Computed values

[PET-OMat-S (machine-learned potential)] BAl3N3P (Amm2, No. 38): frequency of the lowest Γ-point optical mode (negative values denote imaginary frequencies) = 195.9 cm-1
[PET-OMat-S (machine-learned potential)] CoMn (Pmma, No. 51), +0.5% biaxial strain in the (001) plane: frequency of the lowest Γ-point optical mode (negative values denote imaginary frequencies) = 157.8 cm-1
[PBEsol] AuGaTe2 (I-42d): frequency of the lowest Γ-point optical mode (negative values denote imaginary frequencies) = 24.32 cm-1
[PET-MAD-S 1.6 (machine-learned potential)] Sr4MgS5 (I4/mmm): frequency of the lowest Γ-point optical mode (negative values denote imaginary frequencies) = -146.3 cm-1
[PBEsol] CdPb3Te4 (Pmmm, No. 47), +2% biaxial strain in the (001) plane: frequency of the lowest Γ-point optical mode (negative values denote imaginary frequencies) = -47.88 cm-1
[PBEsol] scandium monogermanide (Cmcm, No. 63), +1.5% shear strain between [001] and [100]: frequency of the lowest Γ-point optical mode (negative values denote imaginary frequencies) = 113.7 cm-1
[optB86b-vdW] PbCuRh2 (Fm-3m, No. 225): frequency of the lowest Γ-point optical mode (negative values denote imaginary frequencies) = 144.5 cm-1
[PBEsol] GaHg2LiTe4 (I-42m, No. 121): frequency of the lowest Γ-point optical mode (negative values denote imaginary frequencies) = 27.38 cm-1
[PBEsol] Zn2AuBaSi (I4mm, No. 107): frequency of the lowest Γ-point optical mode (negative values denote imaginary frequencies) = 80.90 cm-1
[PBEsol] Al3Cu2Ir (Cmmm, No. 65): frequency of the lowest Γ-point optical mode (negative values denote imaginary frequencies) = 44.19 cm-1, λ = 0.354, mean free path le of conduction electrons at 300 K = 12.80 nm
[r2SCAN] TaMo5 (Cmmm), +1% biaxial strain in the (001) plane: frequency of the lowest Γ-point optical mode (negative values denote imaginary frequencies) = 158.6 cm-1
[r2SCAN] YIn2ScO6 (P1), on the lattice of La2YScO6: frequency of the lowest Γ-point optical mode (negative values denote imaginary frequencies) = 29.15 cm-1, relative permittivity εr (electronic contribution, averaged over directions) = 4.479, zero-frequency electronic refractive index (directional average) = 2.116
[PBEsol] AlCuNi (Cmcm, No. 63): frequency of the lowest Γ-point optical mode (negative values denote imaginary frequencies) = 92.61 cm-1
[rVV10] InGaS3 (Cmc21), -3% uniaxial strain along [100], other dimensions held: frequency of the lowest Γ-point optical mode (negative values denote imaginary frequencies) = 40.51 cm-1
[PBEsol] MgCu (P4/mmm), on the lattice of MgNi: frequency of the lowest Γ-point optical mode (negative values denote imaginary frequencies) = 279.4 cm-1
[HSE06] AgCuIn2Te4 (I-4), at 4 GPa: frequency of the lowest Γ-point optical mode (negative values denote imaginary frequencies) = 32.40 cm-1